Simulation summary

crystal, system, method, remark, Voronoi atomic spin population ρ [electrons]
ferroelectric orthorhombic hafnium dioxide, "Ti_{Hf}-Zr_{Hf}, charge -1, spin 1/2, about C1 symmetry, nucleus: Hf with 7 O at 2.05 to 2.29 Å, 3.37 Å from the atom with the most spin", r2SCAN on HSE06 geometries, the electron may be partly the host's own, 0.003
elemental silicon, "Zn_{Si}-Co_{i}, charge -1, spin 1, about C3v symmetry, nucleus: Si with 4 Si at 2.35 to 2.36 Å, 4.6 Å from the atom with the most spin, mean of 3 alike", PBEsol on HSE06 geometries, -, 0.006
4H-carborundum, "Au_{Si}, 4H polytype, charge -1, spin 1, on the hexagonal site of Si, about Cs symmetry, nucleus: C with 3 Si at 1.82 to 1.85 Å and 1 Au at 2.13 Å, 2.13 Å from the atom with the most spin", r2SCAN on HSE06 geometries, the ground state is unsure, 0.307
m-zirconium oxide, "Ni_{Zr}, charge +1, spin 1/2, about C1 symmetry, nucleus: Zr with 7 O at 2.03 to 2.47 Å, 2.47 Å from the atom with the most spin", PBEsol on HSE06 geometries, "a lower, rearranged state exists", -0.007